{"formula": "a free-standing (010) film of 10 cation layers cut from β (C2/m) Ga2O3", "case": "indexed on a 12.2 × 3.0 × 5.8 Å cell, with 3 NH3 taken up on each face per 69 Å² cell", "xc": "r²SCAN+rVV10", "remark": "not checked against measurements", "effective coordination number in cation layer 1 (counted from the surface, mean of both faces)": 4.3, "effective coordination number in cation layer 2 (counted from the surface, mean of both faces)": 4.7, "effective coordination number in cation layer 3 (counted from the surface, mean of both faces)": 4.9, "effective coordination number in cation layer 4 (counted from the surface, mean of both faces)": 4.9, "effective coordination number in cation layer 5 (counted from the surface, mean of both faces)": 4.9}